Relaxed structures from a DFT study of Si on La's site next to Si on La's site in La2O3 (P-3m1)

They can include metastable forms and reference structures, such as a clean host or a free molecule. Learned potentials proposed many of the starting structures, and made any amorphous part.

A periodic cell (La46O72Si2), relaxed in HSE06:
120
Lattice="0 13.5758 0 11.757 -6.7879 0 0 -6.7879 -12.2783" pbc="T T T"
O 5.935 -7.936 -11.455
O 1.87 -1.147 -11.51
O 9.773 -1.065 -11.481
O 9.914 -7.995 -11.425
O 7.883 -4.53 -11.398
O 5.873 -1.127 -11.373
O 3.93 2.238 -11.413
O 7.95 2.194 -11.44
O 0.006 2.259 -11.366
O 2.198 -7.41 -11.266
O 3.582 -4.997 -11.276
O 0.064 -4.556 -11.329
La 7.883 -9.09 -10.751
La 5.916 -5.67 -10.772
La 9.835 -5.706 -10.764
La 7.854 -2.246 -10.766
La 1.96 1.1 -10.78
La 5.934 1.129 -10.77
La 3.971 4.508 -10.773
La 0.089 -2.317 -10.582
La 3.861 -2.282 -10.649
La 11.744 -2.203 -10.632
La 9.876 1.085 -10.608
Si 2.689 -6.086 -10.289
O 4.078 -6.871 -9.431
O 7.835 -6.812 -9.251
O 5.714 -3.465 -9.348
O 5.922 3.407 -9.311
O 1.94 3.542 -9.309
O 9.847 -10.256 -9.208
O 9.834 -3.332 -9.25
O 0.003 -0.014 -9.2
O 3.88 -0.05 -9.238
O 7.834 0.023 -9.208
O 2.037 -2.918 -9.134
O 11.374 -0.253 -9.085
La 9.819 -7.932 -7.662
La 7.802 -4.557 -7.701
La 3.831 -4.473 -7.72
La 11.725 -4.522 -7.67
La 5.827 -1.086 -7.655
La 7.863 2.247 -7.685
La 3.909 2.305 -7.702
La 1.876 5.682 -7.684
La 5.918 5.665 -7.709
La 0.028 8.976 -7.686
La 9.754 -1.17 -7.639
La 1.959 -1.078 -7.639
O 5.801 -5.635 -7.097
O 7.713 -2.311 -7.064
O 7.841 4.505 -7.055
O 3.918 4.581 -7.12
O 11.747 -9.123 -7.044
O 9.78 -5.645 -7.048
O 3.94 -2.274 -6.964
O 11.752 -2.311 -6.963
O 9.793 1.145 -6.991
O 1.949 1.247 -7.039
O 5.873 1.172 -7.048
O 1.963 7.929 -6.912
O 9.774 -7.911 -5.288
O 7.797 -4.586 -5.304
O 3.926 2.265 -5.306
O 1.919 5.658 -5.267
O 5.963 5.725 -5.267
O 11.733 -4.555 -5.163
O 3.906 -4.523 -5.19
O 1.982 -1.066 -5.228
O 9.78 -1.132 -5.217
O 5.792 -1.041 -5.186
O 11.738 2.15 -5.188
O 7.853 2.266 -5.219
La 5.855 -5.624 -4.612
La 0.016 -2.296 -4.587
La 3.875 -2.262 -4.556
La 7.78 -2.284 -4.582
La 9.774 1.092 -4.571
La 5.863 1.209 -4.567
La 3.938 4.548 -4.613
La 7.847 4.53 -4.584
La 9.776 -5.66 -4.544
La 11.745 -2.289 -4.53
La 1.959 1.191 -4.53
La 1.962 7.89 -4.545
O 9.431 -3.265 -3.181
O 2.341 3.587 -3.16
O 11.717 -7.258 -3.099
O 5.885 -3.372 -3.066
O 5.93 3.459 -3.138
O 1.925 10.191 -3.073
O 7.808 0.001 -3.006
O 9.854 3.451 -2.966
O 3.912 6.682 -3.016
O 8.053 6.87 -2.962
O 3.724 0.158 -2.935
O 0.015 6.519 -2.945
La 7.95 -4.51 -1.574
La 9.827 -1.245 -1.566
La 1.979 5.554 -1.602
La 9.889 5.671 -1.591
La 3.927 9.066 -1.552
La 5.885 -1.105 -1.545
La 1.858 -0.959 -1.531
La 3.691 2.232 -1.494
La 7.85 2.258 -1.546
La 5.859 5.618 -1.51
La 0.022 9.092 -1.5
O 1.318 1.484 -1.312
O 10.339 -5.342 -0.99
O 11.748 -2.909 -1.024
O 7.834 -2.266 -0.858
O 3.852 -2.225 -0.903
O 9.826 1.079 -0.917
O 5.81 1.205 -0.891
O 7.841 4.526 -0.899
O 1.968 7.902 -0.938
O 5.916 7.924 -0.932
Si 0.01 2.248 -0.699
O 3.942 4.405 -0.75
O 0.12 11.341 -0.716

A periodic cell (La46O72Si2), relaxed in DD-r2SCAN (22.5% exact exchange):
120
Lattice="0 13.59 0 11.7693 -6.795 0 0 -6.795 -12.2225" pbc="T T T"
O 1.875 -1.153 -11.456
O 9.93 -8.001 -11.376
O 5.942 -7.947 -11.393
O 9.788 -1.063 -11.43
O 3.937 2.237 -11.358
O 7.962 2.191 -11.387
O 0.073 -4.564 -11.299
O 7.891 -4.536 -11.343
O 5.876 -1.135 -11.316
O 0.009 2.268 -11.318
O 2.202 -7.409 -11.217
O 3.583 -5.003 -11.219
La 7.898 -9.102 -10.695
La 5.928 -5.679 -10.715
La 9.85 -5.708 -10.712
La 7.866 -2.249 -10.708
La 1.961 1.1 -10.725
La 5.94 1.125 -10.715
La 3.977 4.507 -10.717
La 3.864 -2.295 -10.6
La 11.763 -2.201 -10.588
La 9.895 1.091 -10.563
La 0.088 -2.326 -10.537
Si 2.692 -6.091 -10.245
O 4.068 -6.872 -9.386
O 5.736 -3.466 -9.298
O 5.929 3.404 -9.267
O 1.947 3.535 -9.274
O 9.861 -10.261 -9.185
O 7.85 -6.822 -9.214
O 9.844 -3.336 -9.214
O 0.011 -0.01 -9.168
O 3.883 -0.049 -9.195
O 7.848 0.013 -9.167
O 2.033 -2.938 -9.086
O 11.399 -0.245 -9.043
La 7.814 -4.563 -7.672
La 3.838 -4.484 -7.682
La 7.874 2.245 -7.652
La 3.914 2.299 -7.675
La 1.88 5.693 -7.655
La 5.925 5.664 -7.68
La 0.05 8.981 -7.671
La 9.83 -7.94 -7.639
La 11.741 -4.524 -7.647
La 9.768 -1.167 -7.604
La 1.964 -1.077 -7.606
La 5.837 -1.096 -7.63
O 5.811 -5.648 -7.069
O 3.922 4.581 -7.097
O 11.76 -9.132 -7.024
O 9.795 -5.652 -7.025
O 7.729 -2.315 -7.035
O 1.95 1.246 -7.01
O 5.883 1.166 -7.022
O 9.813 1.153 -6.968
O 7.852 4.505 -7.031
O 3.945 -2.279 -6.935
O 11.768 -2.311 -6.936
O 1.975 7.935 -6.869
O 9.782 -7.921 -5.266
O 7.81 -4.594 -5.275
O 3.93 2.259 -5.281
O 11.746 -4.557 -5.151
O 1.988 -1.067 -5.2
O 5.805 -1.05 -5.161
O 9.795 -1.129 -5.187
O 11.761 2.156 -5.162
O 7.861 2.265 -5.185
O 1.924 5.663 -5.236
O 5.971 5.72 -5.242
O 3.918 -4.528 -5.146
La 5.871 -5.639 -4.58
La 0.016 -2.298 -4.573
La 7.794 -2.287 -4.562
La 3.943 4.546 -4.596
La 7.863 4.534 -4.558
La 9.799 -5.665 -4.516
La 3.881 -2.26 -4.526
La 11.76 -2.299 -4.499
La 9.796 1.099 -4.543
La 1.949 1.195 -4.495
La 5.865 1.201 -4.541
La 1.966 7.893 -4.509
O 9.463 -3.273 -3.176
O 2.327 3.581 -3.159
O 11.724 -7.237 -3.111
O 5.912 3.448 -3.105
O 5.908 -3.378 -3.035
O 7.821 -0.012 -2.986
O 9.865 3.456 -2.967
O 3.923 6.684 -3
O 8.037 6.863 -2.957
O 1.926 10.224 -3.046
O 3.754 0.14 -2.928
O 0.017 6.557 -2.936
La 7.954 -4.514 -1.573
La 9.835 -1.242 -1.569
La 1.981 5.557 -1.599
La 9.899 5.683 -1.59
La 3.936 9.072 -1.552
La 5.893 -1.112 -1.545
La 1.867 -0.967 -1.533
La 3.707 2.233 -1.496
La 7.856 2.26 -1.546
La 5.867 5.621 -1.513
La 0.025 9.099 -1.508
O 1.319 1.487 -1.333
O 10.36 -5.345 -1.006
O 11.765 -2.921 -1.041
O 7.848 -2.272 -0.855
O 3.857 -2.23 -0.899
O 9.836 1.084 -0.92
O 5.818 1.202 -0.885
O 7.856 4.53 -0.903
O 1.974 7.907 -0.944
O 5.924 7.93 -0.93
O 3.942 4.404 -0.751
Si 0.016 2.248 -0.719
O 0.118 11.361 -0.726

A periodic cell (La46O72Si2), relaxed in r2SCAN:
120
Lattice="0 13.632 0 11.8057 -6.816 0 0 -6.816 -12.2535" pbc="T T T"
O 1.881 -1.156 -11.484
O 9.818 -1.068 -11.456
O 5.958 -7.969 -11.422
O 9.96 -8.027 -11.404
O 7.915 -4.55 -11.37
O 3.949 2.245 -11.386
O 7.987 2.198 -11.415
O 0.082 -4.583 -11.324
O 5.894 -1.137 -11.346
O 0.008 2.274 -11.348
O 2.2 -7.434 -11.245
O 3.59 -5.01 -11.248
La 7.92 -9.13 -10.719
La 5.945 -5.694 -10.74
La 9.88 -5.727 -10.736
La 7.888 -2.256 -10.732
La 1.967 1.105 -10.75
La 5.959 1.131 -10.74
La 3.987 4.522 -10.741
La 0.087 -2.333 -10.564
La 3.877 -2.301 -10.627
La 11.8 -2.21 -10.615
La 9.925 1.095 -10.59
Si 2.693 -6.106 -10.271
O 4.078 -6.892 -9.403
O 5.754 -3.475 -9.323
O 5.949 3.414 -9.294
O 1.951 3.542 -9.297
O 9.893 -10.296 -9.209
O 7.875 -6.844 -9.236
O 9.876 -3.347 -9.235
O 0.012 -0.01 -9.192
O 3.894 -0.049 -9.216
O 7.873 0.014 -9.191
O 2.041 -2.952 -9.111
O 11.44 -0.245 -9.065
La 9.86 -7.964 -7.66
La 7.84 -4.577 -7.693
La 3.851 -4.497 -7.705
La 11.778 -4.539 -7.667
La 5.855 -1.099 -7.651
La 3.925 2.304 -7.695
La 7.899 2.251 -7.674
La 1.887 5.71 -7.677
La 5.943 5.683 -7.702
La 0.049 9.009 -7.693
La 9.799 -1.172 -7.625
La 1.971 -1.081 -7.627
O 5.831 -5.664 -7.086
O 7.754 -2.322 -7.054
O 3.935 4.593 -7.116
O 11.796 -9.16 -7.043
O 9.827 -5.67 -7.041
O 3.958 -2.285 -6.952
O 1.955 1.249 -7.025
O 5.901 1.171 -7.04
O 9.844 1.155 -6.985
O 0 4.496 -6.952
O 7.877 4.518 -7.05
O 1.981 7.96 -6.891
O 9.812 -7.946 -5.28
O 7.835 -4.608 -5.288
O 3.941 2.265 -5.292
O 1.929 5.682 -5.251
O 5.989 5.739 -5.257
O 11.782 -4.572 -5.159
O 3.93 -4.542 -5.161
O 1.994 -1.069 -5.211
O 5.823 -1.052 -5.175
O 9.826 -1.134 -5.199
O 11.798 2.162 -5.178
O 7.886 2.272 -5.198
La 5.89 -5.656 -4.589
La 0.016 -2.306 -4.583
La 7.818 -2.293 -4.571
La 9.827 1.101 -4.553
La 7.886 4.548 -4.569
La 3.956 4.56 -4.606
La 9.829 -5.684 -4.524
La 3.894 -2.267 -4.535
La 11.798 -2.306 -4.508
La 1.955 1.198 -4.503
La 5.883 1.205 -4.55
La 1.973 7.918 -4.521
O 9.49 -3.284 -3.183
O 2.333 3.597 -3.169
O 11.756 -7.262 -3.118
O 5.93 3.459 -3.118
O 1.932 10.256 -3.055
O 5.927 -3.388 -3.044
O 7.845 -0.012 -2.991
O 9.897 3.466 -2.972
O 3.936 6.705 -3.008
O 8.06 6.884 -2.964
O 3.767 0.141 -2.934
O 0.017 6.579 -2.943
La 7.979 -4.529 -1.578
La 9.866 -1.246 -1.573
La 5.912 -1.114 -1.55
La 7.882 2.266 -1.551
La 1.986 5.575 -1.603
La 9.929 5.699 -1.594
La 3.948 9.101 -1.557
La 1.874 -0.972 -1.539
La 3.72 2.24 -1.502
La 5.886 5.641 -1.52
La 0.024 9.126 -1.514
O 1.327 1.489 -1.345
O 10.39 -5.364 -1.011
O 11.802 -2.927 -1.046
O 7.872 -2.279 -0.856
O 3.869 -2.236 -0.901
O 9.866 1.086 -0.921
O 5.836 1.208 -0.887
O 7.879 4.543 -0.905
O 1.98 7.932 -0.945
O 5.943 7.956 -0.932
O 3.954 4.419 -0.756
Si 0.018 2.254 -0.723
O 0.118 11.395 -0.73
